According to r2SCAN, from the Fermi surface, tetragonal Y4Se3S (space group I4/mmm) has a mean plasma frequency of 5.68 eV. At the r²SCAN level, tetragonal Ba3Ca4 (space group I4/mmm) shows a calculated band gap of 0.00 eV.